First-principles data

PBEsol on HSE06 geometries gives an O vacancy (charge +2; 0.9 Å into the amorphous SiO2 from the interface at the Si face (0001) of 4H-SiC; nearest its centre are Si at 2.0 Å, Si at 2.3 Å and O at 2.6 Å) in a stack of nitrogen-containing SiO2 on the ±(0001) surfaces of 4H-SiC (remark: atoms' shifts narrowly missed their lab check; one small model of the interface) a defect-induced initial-state C 1s core-level shift for one atom 2.9 Å from the defect center of 1.27 eV, a defect-induced initial-state N 1s core-level shift for one atom 3.1 Å from the defect center of 1.02 eV, a defect-induced initial-state O 1s core-level shift for one atom 3.3 Å from the defect center of 0.80 eV, a defect-induced initial-state Si 2p core-level shift for one atom 3.3 Å from the defect center of 1.25 eV, a defect-induced initial-state Si 2p core-level shift for one atom 3.4 Å from the defect center of 1.18 eV and a defect-induced initial-state Si 2p binding-energy shift for one atom 3.5 Å from the defect center (3rd highest value among 3 site types at that distance) of 0.83 eV.
PBE0-D3(BJ)/SMD//B3LYP-D4 gives Si-O scission by HF(aq) + H3O⁺(aq) in Si(OH)3-OAl(OH)2(H2O) (Al silicate cluster) (3 further explicit waters, etchant at 1 mol/L, its parts already together, associative path) (remark: this method missed its lab check; includes the metal's uptake of water; the metal may hold too few waters; forms with a further bridge, which can be much lower, were left out) a ΔG(separated reactants → reactant complex) at 25 °C of -43.5 kJ mol⁻¹, a ΔG of TS1 for Si-F bond formation at 25 °C with respect to the separate reactants of 5.3 kJ mol⁻¹, a Gibbs free energy of the first intermediate (adduct) relative to the separated reactants at 25 °C of -0.4 kJ mol⁻¹, a relative free energy of the second transition structure (H transfer) at 25 °C, with the sum of the isolated reactants set to zero of 11.5 kJ mol⁻¹, a relative Gibbs energy of the adduct INT2 (25 °C, separated reactants as zero) of -13.9 kJ mol⁻¹ and a free energy of the third transition state (Si-O bond breaking) with respect to the isolated reactants at 25 °C of -0.6 kJ mol⁻¹.
r2SCAN predicts that an In atom (neighbours O at 2.07, 2.13, 2.14, 2.31, 2.40 and 2.44 Å; nearest metal In at 3.11 Å; 4.79 Å from the defect) at an O vacancy (charge +1; the missing O was bonded to 3 In; nearest metals In at 2.0 Å, In at 2.0 Å, In at 2.4 Å, Ga at 3.2 Å and In at 3.5 Å) in amorphous InGaO_x (In/Ga = 1/1) (remark: a learned potential made the glass; this form is never the stable one in HSE06) has a spin-up minus spin-down s-electron count in the atomic PAW sphere of 0.004 electrons, a p-projected spin density integrated over the atomic PAW sphere of 0.003 electrons and a d-orbital spin population in the atom's PAW sphere of 0.001 electrons.
r2SCAN predicts that Ca-doped monoclinic Hf0.5Zr0.5O2 (P21/c) with 3.12% of cation sites doped, charge-compensating O vacancies on 1.56% of O sites and uncompensated O vacancies on a further 3.12% (stress-free, one quasi-random Zr16Hf15CaO61 cell) (remark: not checked against measurements) has a shortest axis of the pseudocubic unit cell of 5.134 Å, a middle pseudocubic lattice parameter of 5.198 Å and a largest pseudocubic lattice parameter of 5.320 Å.
B2GP-PLYP-D3(BJ)//ωB97X-D3(BJ) gives the gas-phase dissociation Mg(OH)(OtBu) → Mg(OH) + OtBu (remark: not checked against measurements) an energy required to break the bond at T = 0 K of 4.17 eV.
HSE06 on r2SCAN geometries predicts that an O atom (neighbours Ga at 1.83 Å (which has 4 O), Ga at 1.88 Å (4 O), Zn at 2.07 Å (5 O); 3.77 Å from the defect) at an O vacancy (charge 0; the missing O was bonded to 1 In, 2 Ga and 1 Zn; nearest metals Zn at 1.5 Å, Ga at 1.7 Å, Ga at 2.3 Å, In at 2.4 Å and Ga at 3.7 Å) in a-InGaZnO4 (low density, 5.53 g/cc) (remark: such values missed their lab check; a learned potential made the glass) has a ¹⁷O NMR quadrupolar coupling parameter C_Q of 5.12 MHz and an EFG asymmetry parameter η of 0.81.
HSE06 predicts that Al_Zr in ordered Hf0.5Zr0.5O2 [Pc, no. 7] (an ordered alloy, in its lowest form at each charge) (remark: not checked against measurements) has a lowest principal value of the force dipole tensor at defect charge q = -1, Fermi level at the top of the valence band (positive when it dilates the crystal) of -8.3 eV, a middle eigenvalue of the elastic dipole tensor, charge state -1, EF at the valence band maximum (positive for lattice expansion) of -5.9 eV and a maximum principal elastic dipole, charge -1, EF − E_VBM = 0 (positive for expansion) of 4.1 eV.
PBEsol predicts that Ge at the Σ5 (310)[001] symmetric tilt grain boundary in fcc Cu (one solute atom per 0.81 nm²) (remark: only its sign in r2SCAN was checked against measurements) has a Rice-Wang change in cleavage work per impurity atom (negative when embrittling), impurity left in place on cleavage of -0.49 eV.
DD-PBE0 on HSE06 geometries predicts that interstitial Ta in monoclinic HfO2 [P21/c] (charge 0, spin 1/2, about C1 symmetry, nucleus: Hf with 7 O at 2.04 to 2.26 Å, 3.78 Å from the atom with the most spin) (remark: hardly checked against measurements for such a metal; the orbital term is left out, and may be large; the isotropic part lacks core polarization) has a ¹⁷⁷Hf isotropic hyperfine parameter a_iso of 9.61 MHz and a ¹⁷⁷Hf anisotropic hyperfine parameter b (A∥ = a + 2b) of 0.34 MHz.
scalar-relativistic r2SCAN gives an isolated pair of neutral Mg and Rb atoms (lowest electronic state found, the interaction energy over the bare nuclei's repulsion) (remark: not checked against measurements) a ratio of the interatomic potential to the unscreened nuclear Coulomb repulsion at 1.8 Å of 0.00212, a ratio of the interatomic potential to the unscreened nuclear Coulomb repulsion at 2 Å of 0.00145, a ratio of the interatomic potential to the unscreened nuclear Coulomb repulsion at 2.2 Å of 0.00103, a ratio of the interatomic potential to the unscreened nuclear Coulomb repulsion at 2.4 Å of 0.000740, a ratio of the interatomic potential to the unscreened nuclear Coulomb repulsion at 2.6 Å of 0.000537 and a ratio of the interatomic potential to the unscreened nuclear Coulomb repulsion at 2.8 Å of 0.000349.
r2SCAN gives an O atom (bonded to 4 In at 2.11 to 2.23 Å) in amorphous In-Ga-Zn-O (In:Ga:Zn = 10:1:1) (defect-free, quenched sample 3) (remark: such values missed their lab check; a learned potential made the glass) a ¹⁷O NMR quadrupolar coupling parameter C_Q of -1.80 MHz and an EFG asymmetry parameter η of 0.89.
r2SCAN+rVV10 predicts that the reaction PH3(g) → PH2* + H* (dissociative adsorption) at the two atoms of one dimer (bare Si and bare Si) on clean silicon-terminated germanium (001) surface, 2×1 (2.56 nm² cell) (remark: not checked against measurements) has an energy of adsorption before reaction, with negative values for bound states of -1.27 eV and an E_rxn (product vs. separated reactants) of -2.41 eV.
harmonic transition-state theory on RPBE//rev-vdW-DF2 gives MoCl5* → MoCl4* + Cl* on Mo(110) already carrying 5.3 × 10¹⁴ NH/cm² (1.12 nm² cell) (remark: the layer rearranges into a higher form than its reference, and a lower one may exist; an adsorbed state may be short-lived; it may split as it lands; may be too fast, as any rise to the separated fragments isn't counted; further bonds break past the saddle) a log10 kf(200 °C) in s⁻¹ of 11.4, a log10 kf(300 °C) in s⁻¹ of 11.6 and a log10 kf(400 °C) in s⁻¹ of 11.8.
ωB97M-V with measured sublimation enthalpies and rev-vdW-DF2's formation energy of the solid predicts that the reaction Co(CH2CHCH2)(CO)3(g) + 2 SiH3CH3(g) → CoSi2(s) + 3/2 C2H4(g) + C2H2(g) + 3 CO(g) + 9/2 H2(g) (remark: this method missed its lab check) has a reaction enthalpy at 298 K of 2.24 eV.
PBE0-D3(BJ)//ωB97X-D3(BJ) predicts that the gas-phase electron-impact dissociative ionization BeF + e⁻ → F⁺ + Be + 2e⁻ (remark: not checked against measurements) has a thermochemical threshold at 0 K of 23.30 eV.
r2SCAN+rVV10//rev-vdW-DF2 predicts that the reaction CHCHCHCHCCHO* + O* → CCHCHCHCCHO* + OH* on Ir(211) (remark: the same calculation in rev-vdW-DF2 missed its lab check; a much lower path may exist) has an activation barrier from reactants adsorbed at infinite separation of 2.62 eV.
HSE06 on r2SCAN geometries predicts that an O atom (bonded to 2 In and 1 Ga at 1.93 to 2.19 Å) in amorphous In-Ga-Zn-O (In:Ga:Zn = 2:1:3) (defect-free, quenched sample 2) (remark: such values missed their lab check; a learned potential made the glass) has a ¹⁷O NMR quadrupolar coupling parameter C_Q of 3.66 MHz.
r2SCAN + spin-orbit coupling + Boltzmann transport with a constant mean free path predicts that Heusler Cu2HfAl [Fm-3m, no. 225] (r2SCAN structure) (remark: the same calculation in r2SCAN missed its lab check) has an apparent carrier concentration from the magnitude of the mean Hall coefficient at 295 K of 2.78 ×10²² cm⁻³ and a 295 K Hall mobility per nm of MFP of 1.90 cm² V⁻¹ s⁻¹.
a collision-limit estimate on PBE0-D3(BJ) predicts that the gas-phase reaction VCl4 → VCl3 + Cl (remark: not checked against measurements) has a maximum possible log10 k∞ at 200 °C, k∞ in s⁻¹ of -15.1, a maximum possible log10 k∞ at 300 °C, k∞ in s⁻¹ of -9.5 and a maximum possible log10 k∞ at 400 °C, k∞ in s⁻¹ of -5.5.
RPBE//rev-vdW-DF2 predicts that the elementary step SiClF2* + * → SiF2* + Cl* on Mo5Si3(110) with Si termination has an activation energy (Ea) relative to the adsorbed reactant state of 0.19 eV.
HSE06 on r2SCAN+rVV10 geometries predicts that B1-phase AlN with Ca occupying 12.5% and Ti occupying 12.5% of cation sites (stress-free, one quasi-random Al36Ca6Ti6N48 cell) (remark: this method missed its lab check) has a calculated energy gap (counting any defect levels) of 2.03 eV.
r2SCAN on r2SCAN+rVV10 geometries predicts that reacted Mo(CO)6 (split into C5MoO5 (on W) and CO (on W)) on bare W(110) (coverage 0.88 per nm²) (remark: other products may be lower) has a Φ_(surface+adsorbate) of 5.32 eV.
r2SCAN predicts that wurtzite GaN:Hf with 12.5% cation-site substitution and 4.17% of cation sites vacant for charge compensation (stress-free, one quasi-random Ga40Hf6N48 cell) (remark: not checked against measurements) has a piezoelectric coupling coefficient kt^2 of 4.3 %.
optB88-vdW//rev-vdW-DF2 predicts that cyclic CH2CH2CH2CHCH adsorbed on the Rh(111) surface (remark: the same calculation in rev-vdW-DF2 missed its lab check) has an adsorption energy E_ads (negative = bound) of -1.46 eV and an E_form using CH4 gas and H2 gas as references of 3.35 eV.